DFT results

A sheet of LaPtI (P-3m1) (1 layer) was studied in HSE06+BSE (remark: doubtful), where its lowest direct exciton binding energy equals 0.402 eV and its E_opt (first bright exciton) equals 1.155 eV. Mn2SCl2 (C2/m) was studied in DFT (LDA), where its maximum local spin moment equals 4.608 Bohr magnetons. Within DFT-HSE06, the (010) surface of Pt₅Cu₇ (C2/m) (12.1 Å slab) is found to have a calculated energy band gap of 0.00 eV. Nb₄AuAlC₂ (P6̄m2) was studied in DFT-PBEsol, where its compression modulus equals 200 GPa. ZrTaCSn (P3̄m1) was studied in DFT-PBEsol, where its lowest Γ-point phonon frequency excluding acoustic modes (imaginary reported as negative) equals 66.37 1/cm. Within DFT-r2SCAN, the (100) surface of YWN₃ (Ama2) (5.6 Å slab) is found to have an electron affinity χ of 2.48 eV. The (010) surface of Ba6O5F (C2/m) (11.6 Å film) was studied in r2SCAN+D3(BJ), where its density of states within about 0.2 eV of the Fermi energy equals 0.297 states/eV per atom. The (11-20) surface of ZnReF6 (R-3) (10.3 Å film) was studied in HISS (remark: doubtful: it includes the strain energy of another functional's geometry), where its γ_surf equals 0.75 J/m². The (100) surface of PtAg2 (P2/m) (6.9 Å film) was studied in DFT-r2SCAN, where its electron work function equals 4.76 eV. A neutral Te vacancy (next to 3 Ga and 3 Ge) in InGeGaTe3 (P3m1) (24-atom cell) was studied in MS0, where its density of states within about 0.4 eV of the Fermi energy equals 0.383 states/eV per atom. A nanosheet of Al₂S₂Se (C2/m) (1L) was studied in HSE06+D3 (remark: doubtful), where its electron affinity χ equals 2.99 eV. Tin-site lead (Pb_Sn) in Ta₂SnO₆ (C2/c) (1 of 4 replaced) was studied in DFT-PBEsol, where its substitutional energy equals 0.01 eV. FeRh₂Al₃ (P4/mmm) was studied in DFT-PBEsol (remark: without LO-TO splitting), where its highest optical phonon frequency at Γ equals 396 1/cm. Within DFT-PBEsol, SrSO2 (Aea2) (remark: doubtful: the cell and its end members may not have kept one structure) is found to have an energy relative to the composition-weighted average of SrS₃ and SrO₃ in their Aea2 forms of -600.4 meV/atom. Ag₂CuPS₄ (I4̄) was studied in PET-OMAD-S+D3(BJ) (machine-learned potential), where its compression modulus equals 81 GPa. The (110) surface of NbRh2Al3 (P4/mmm) (4.2 Å film) was studied in HSEsol+SOC (remark: doubtful: the k-mesh, or the interpolation on it, may be too coarse), where its electron work function equals 4.50 eV.